Formula, Case, Theory, Remark, Static sublimation energy (no vibrations) [kJ/mol], Sublimation enthalpy at 298 K [kJ/mol], D4 dispersion part of the static sublimation energy [kJ/mol]
solid-phase Os3(CO)9Se2, "molecular crystal, sp. gr. P-1, Z(primitive) = 2", PBE0-D4//rev-vdW-DF2, the same calculation in rev-vdW-DF2 missed its lab check on differences between like compounds, 135.9, 131.6, 158.1